DFT results

RbAgNpSe3 (Cmcm) / r2SCAN+rVV10 / closest Ag–Se contact distance: 2.58 Å / closest Np–Se contact distance: 2.86 Å / closest Rb–Se contact distance: 3.42 Å